We ran rev-vdW-DF2//r2SCAN+rVV10 on the removal of one surface atom as CF4(g) on F/diamond(100), coverage 11.9 F nm⁻², adsorbed on the clean 2×1 reconstruction with symmetric dimers (1.01 nm² supercell) (remark: not checked against measurements; an upper bound; r2SCAN+rVV10's magnetism here may be an artefact) and found that its removal energy (at the easiest site found, with any ligands taken from the surface) is 7.35 eV.
We ran RPBE//r2SCAN+rVV10 on the removal of one surface atom as SiF4(g) on Si(110), with one H on each top Si atom, after adsorbing 4.8 HF per nm² (1.25 nm² cell) (remark: not checked against measurements; a rebuilt layer, which a real surface needn't reach; an upper bound) and found that its removal energy (at the easiest site found, with any ligands taken from the surface) is 1.62 eV.